Simulation summary

compound  space group  case  method  remark  result
Ca3Pd9B2Sn  P-3m1  Cd substituting for Ca (12-fold site), 1 in 6  mBEEF  -  density of states within about 0.4 eV of the Fermi level 0.324 states/eV per atom
YNbN2  Pnma  (100) surface, 5.6 Å film  AM05  doubtful: it includes the strain energy of another functional's geometry  surface energy 2.63 J/m²
AlGa₅Co₆  Cmmm  -  DFT (PBEsol)  -  density of states within about 0.4 eV of the Fermi level 0.603 states/eV per atom; shear modulus (Hill average) 82.31 GPa; Young's modulus (Hill average) 217.2 GPa; Poisson's ratio (Hill average) 0.319; longitudinal speed of sound in a polycrystal 5.923 km/s; transverse speed of sound in a polycrystal 3.051 km/s
(010) Cd₃Se₂Te surface  Cc  11.4 Å slab  r2SCAN+rVV10  doubtful: it includes the strain energy of another functional's geometry  surface energy 0.38 J/m²
VHfO₄  Pmmm  -  DFT (PBEsol)  -  density of states within about 0.4 eV of the Fermi level 0.413 states/eV per atom; spin polarisation near the Fermi level 97.67 %; shear modulus (Hill average) 94.99 GPa; Young's modulus (Hill average) 249.7 GPa; largest spin moment on one atom 0.964 μB; Poisson's ratio (Hill average) 0.314
MgAg2TiSe4  I-4  neutral Se vacancy, 32-atom cell  DFT (r2SCAN)  -  mean outward shift of the defect site's first shell of neighbours -0.694 Å; largest shift of a host atom 1.235 Å
ordered Rb₂S₀.₅Se₀.₅  P4/mmm  Cl at the S position, Cl doping level: 25%  DFT (r2SCAN)  -  lattice constant a 5.649 Å; lattice constant c 7.972 Å; mean distance from the doped site to its 8 nearest neighbours 3.571 Å; change in volume per atom 2.861 %
(001) AlGa₂ surface  P4/mmm  6.1 Å slab  DFT (r2SCAN)  -  density of states within about 0.2 eV of the Fermi level 0.429 states/eV per atom